YbFCl (P4/nmm) (pressurized to 6 GPa) was studied in DFT (r2SCAN), where its hole mass (harmonic mean over directions) equals 1.099 m_e and its median energy of the optical transitions equals 11.53 eV.
Within hybrid DFT (HSE06), WMoRu5Ir (C2) is found to have a density of states within about 0.4 eV of the Fermi level of 0.628 states/eV per atom.
Within r2SCAN+D3(BJ), C6H8B2Te4 (P-1) (pressurized to 1 GPa) is found to have a volume of 15 Å³/atom.
Within RPA@PBEsol, CoNi4Ag3 (Cmmm) (remark: doubtful: it includes the strain energy of another functional's geometry) is found to have a formation energy of 0.2 eV/atom.
Within DFT-PBEsol, Cd5Hg3S8 (P3m1) (P3m1 configuration, 12% heteroatomic pairs) is found to have an onset of strong absorption (10 per μm) of 2.150 eV, a reflectance at 589 nm of 23.60 %, a refractive index at 589 nm of 2.807, an extinction coefficient at 589 nm of 0.451, a refractive index at 193 nm of 2.523 and an extinction coefficient at 193 nm of 1.940.
Hf5Bi4 (I4/m) was studied in DFT (r2SCAN), where its density of states within about 0.2 eV of the Fermi level equals 0.947 states/eV per atom.
Within DSH, BaSrPb4O6 (Amm2) (cell parameters taken from BaSrSn4O6) is found to have a calculated band gap of 2.3 eV.
Co3Ag2Cu2 (C2/m) was studied in MACE-MPA-0 (machine-learned potential), where its shear modulus (Hill average) equals 35.13 GPa, its Young's modulus (Hill average) equals 96.05 GPa, its Poisson's ratio (Hill average) equals 0.367, its longitudinal speed of sound in a polycrystal equals 4.271 km/s, its transverse speed of sound in a polycrystal equals 1.959 km/s and its elastic Debye temperature equals 276.3 K.
Within DFT (r2SCAN), CsBiS2 (R3m) is found to have a hole mass (harmonic mean over directions) of 1.635 m_e, a shear modulus (Hill average) of 21.20 GPa, a Young's modulus (Hill average) of 54.07 GPa, an elastic constant C11 of 66.71 GPa and an elastic constant C12 of 25.65 GPa.
MoMnFeZn (F-43m) (-3% isotropic strain within the (001) plane) was studied in DFT-PBEsol, where its density of states within about 0.2 eV of the Fermi level equals 0.969 states/eV per atom, its mean Fermi velocity equals 1.843 10⁵ m/s, its spin polarisation near the Fermi level equals -67.57 %, its largest spin moment on one atom equals 0.675 μB, its magnetocrystalline anisotropy (positive for an easy axis) equals 0.013 meV/atom and its magnetocrystalline anisotropy per volume (positive for an easy axis) equals 0.172 MJ/m³.
Within DFT-PBEsol, Ta3Al4 (Immm) is found to have a density of states within about 0.2 eV of the Fermi level of 0.502 states/eV per atom.
Ti2Sn3S2Se8 (P3m1) was studied in r2SCAN-L (remark: doubtful: it includes the strain energy of another functional's geometry), where its formation energy equals -0.7 eV/atom.
Within DFT (LDA), ReNi7 (Fm-3m) (remark: doubtful) is found to have a volume of 11 Å³/atom.
Within DFT (r2SCAN), Al5NAs2P2 (R3m) is found to have a density of 3.108 g/cm³, a mean distance to the nearest neighbour of 2.249 Å, a lattice constant a of 3.788 Å, a lattice constant c of 46.53 Å and a mean distance from the P site to its 4 nearest neighbours of 2.343 Å.
HfAu4 (I4/mmm) (cell parameters taken from NbAu4) was studied in DFT (r2SCAN), where its density of states within about 0.2 eV of the Fermi level equals 0.518 states/eV per atom.
Within GAM, VPt (Pm-3m) (remark: doubtful) is found to have a refractive index at 589 nm of 1.604.
Within HISS, Sc4AsTeSe3 (P1) (P1 order) is found to have a calculated band gap of 0.0 eV.
Pb2HgSnTeSe3 (Pm) (at 6 GPa) was studied in DFT-PBEsol, where its volume equals 25 Å³/atom.
Within SCAN, TiNbNiSi3 (Amm2) is found to have a density of states within about 0.2 eV of the Fermi level of 0.564 states/eV per atom.
Ru2PtAl3 (P4/mmm) (pressurized to 10 GPa) was studied in DFT-PBEsol, where its density of states within about 0.2 eV of the Fermi level equals 0.467 states/eV per atom.
KTlC2O6 (R-3) was studied in hybrid DFT (HSE06), where its calculated smallest direct gap equals 4.225 eV and its median energy of the optical transitions equals 10.28 eV.
Hf3ZrN4 (Pm-3m) was studied in DFT-PBEsol, where its Poisson's ratio (Hill average) equals 0.252, its longitudinal speed of sound in a polycrystal equals 6.449 km/s, its transverse speed of sound in a polycrystal equals 3.712 km/s and its elastic Debye temperature equals 544.8 K.
AgNi2SbTe4 (I-42m) was studied in DFT-PBEsol, where its volume equals 27 Å³/atom.
CdBi2S4 (C2/m) was studied in optB88-vdW, where its hole mass (harmonic mean over directions) equals 0.815 m_e.
Within WC, Sc4Te3Se (Pm-3m) (Imma order with 50% unlike pairs) is found to have a density of states within about 0.4 eV of the Fermi level of 0.854 states/eV per atom.
Within DFT-PBEsol, Hf4TiMo (Amm2) is found to have a formation energy of 0.0 eV/atom.
Within SCAN, CaCu2Se2 (P-3m1) is found to have a calculated band gap of 1.0 eV.
Within rSCAN, Ba2LaSbO6 (R-3) (-1.5% biaxial strain in the (0001) plane) is found to have an electron effective mass of 0.66 m_e.
TaMo3S5Te3 (Pm) was studied in rev-vdW-DF2, where its volume equals 21 Å³/atom.
Fe2Ni2OsIr7 (Cmm2) was studied in HISS, where its density of states within about 0.4 eV of the Fermi level equals 0.436 states/eV per atom, its spin polarisation near the Fermi level equals -0.64 % and its largest spin moment on one atom equals 3.676 μB.
Within hybrid DFT (HSE06), Li2AgTaSe2S2 (Fmm2) is found to have an electron effective mass of 0.54 m_e.
Within DFT (LDA), LaAlF6 (Fm-3m) (+2% [110] uniaxial strain) is found to have a calculated smallest direct gap of 6.424 eV.